Task: estimate the HSE06-D3(BJ)//r2SCAN+rVV10 result for the reaction Al(CH3)3(g) → Al(CH3)2* + CH3* (dissociative adsorption) at the two atoms of one dimer (bare Si and bare Si) on otherwise passivated Si(001)-(2×1):H surface (in-plane supercell area of 2.36 nm²) (remark: not checked against measurements).
Answer: binding energy of the reactant to the surface (negative if bound) -0.94 eV and reaction energy relative to the separated reactants -2.86 eV